Simulation summary

According to mBEEF, a monoclinic CsHSe(110) slab (P21/m) (slab thickness = 10.8 Å) has a theoretical smallest direct gap of 3.375 eV.
According to HISS, the (11-20) surface of RbScTe2 (R-3m) (6.4 Å film) has a theoretical smallest direct gap of 1.982 eV.